DFT results

Sr₂H₄SeS₃ (Cm)
functional: TASK
remark: doubtful
harmonic average of the effective mass of holes over crystal directions: 1.133 m₀

BaCaF₂Br₂ (P4mm)
functional: r2SCAN meta-GGA
harmonic average of the effective mass of holes over crystal directions: 1.305 m₀

Ca3GeN3 (R-3)
functional: optB88-vdW
harmonic average of the effective mass of holes over crystal directions: 1.438 m₀

K₂Tl₃InCl₆ (C2)
functional: r2SCAN meta-GGA
remark: doubtful
harmonic average of the effective mass of holes over crystal directions: 1.093 m₀

SrCa₅O₆ (C2/m)
functional: r2SCAN meta-GGA
harmonic average of the effective mass of holes over crystal directions: 0.887 m₀

Sr₂H₂O₂ClBr (P3m1)
functional: OFR2
harmonic average of the effective mass of holes over crystal directions: 1.450 m₀

MgSbAs (I2₁2₁2₁)
functional: HSE12s
harmonic average of the effective mass of holes over crystal directions: 0.304 m₀
VRH shear modulus G: 18.43 GPa
Young's modulus (Voigt–Reuss–Hill average): 47.04 GPa
max. Γ phonon freq. (computed cell): 273.0 1/cm
formation energy referenced to the I4122 phases of MgAs₂ and MgSb₂: 2.072 meV/atom
Voigt-Reuss-Hill Poisson ratio ν_VRH: 0.276

Ba₄O₃ (P4̄3m)
functional: DFT (PBEsol)
remark: doubtful: the gap is so narrow that the bands may be inverted
harmonic average of the effective mass of holes over crystal directions: 0.495 m₀

Ag2GaAlSe4 (I-42m)
functional: rMS-RPBEl
harmonic average of the effective mass of holes over crystal directions: 0.236 m₀

NaZnSeH (R3̄m)
functional: DFT (PBEsol)
harmonic average of the effective mass of holes over crystal directions: 0.577 m₀
VRH shear modulus G: 20.85 GPa
Young's modulus (Voigt–Reuss–Hill average): 52.16 GPa
elastic stiffness c11: 78.32 GPa
elastic stiffness c12: 26.62 GPa

Rb3PSe4 (I-43m)
functional: DFT (PBEsol)
harmonic average of the effective mass of holes over crystal directions: 1.352 m₀
elastic stiffness c11: 31.06 GPa
elastic stiffness c12: 5.36 GPa
elastic stiffness c44: -4.11 GPa

BaInO₆I (P312)
functional: r²SCAN+D3(BJ)-ATM
remark: doubtful
harmonic average of the effective mass of holes over crystal directions: 5.819 m₀

NaIrTe₂ (P6₃/mmc)
functional: DFT (PBEsol)
harmonic average of the effective mass of holes over crystal directions: 0.513 m₀
VRH shear modulus G: 12.12 GPa
Young's modulus (Voigt–Reuss–Hill average): 33.47 GPa
elastic stiffness c11: 111.8 GPa
elastic stiffness c12: 41.20 GPa

Sr2CaTe3 (P-3m1)
functional: r2SCAN meta-GGA
harmonic average of the effective mass of holes over crystal directions: 0.371 m₀

PbCd₃Se₂Te₂ (Amm2)
functional: DFT (PBEsol)
harmonic average of the effective mass of holes over crystal directions: 0.592 m₀
VRH shear modulus G: 12.92 GPa
Young's modulus (Voigt–Reuss–Hill average): 34.93 GPa
Voigt-Reuss-Hill Poisson ratio ν_VRH: 0.351
longitudinal sound velocity vl (polycrystalline): 2.991 km/s

BSi₂P (I4̄2d)
functional: DFT-LDA
remark: doubtful: the gap is so narrow that the bands may be inverted
harmonic average of the effective mass of holes over crystal directions: 0.296 m₀

CsKHgTe (F4̄3m)
functional: DFT (PBEsol)
harmonic average of the effective mass of holes over crystal directions: 0.762 m₀
VRH shear modulus G: 6.76 GPa
Young's modulus (Voigt–Reuss–Hill average): 17.68 GPa
elastic stiffness c11: 21.75 GPa
elastic stiffness c12: 12.06 GPa

Ba2MgO2I2 (I4/mmm)
functional: LAK
remark: doubtful
harmonic average of the effective mass of holes over crystal directions: 0.869 m₀

CaAg2SnTe4 (I-42m)
functional: DFT (PBEsol)
harmonic average of the effective mass of holes over crystal directions: 0.242 m₀

CaCdZnS₃ (Cm)
functional: r²SCAN+D3(BJ)-ATM
harmonic average of the effective mass of holes over crystal directions: 0.707 m₀

Sr2SiO4 (I4/mmm)
functional: PBEsol+D3
harmonic average of the effective mass of holes over crystal directions: 1.087 m₀
VRH shear modulus G: 93.32 GPa
Young's modulus (Voigt–Reuss–Hill average): 232.3 GPa
elastic stiffness c11: 256.6 GPa
elastic stiffness c12: 98.32 GPa

CsNaTe (P6̄m2)
functional: WC
harmonic average of the effective mass of holes over crystal directions: 0.668 m₀

Cs₃TlIn₂O₆ (C2/m)
functional: r2SCAN meta-GGA
harmonic average of the effective mass of holes over crystal directions: 1.779 m₀
max. Γ phonon freq. (computed cell): 451.9 1/cm
formation energy referenced to the R3̄m phases of CsTlO₂ and CsInO₂: 0.676 meV/atom

Y₃CuO₆ (P2/m)
functional: r2SCAN meta-GGA
harmonic average of the effective mass of holes over crystal directions: 1.210 m₀
max. Γ phonon freq. (computed cell): 671.4 1/cm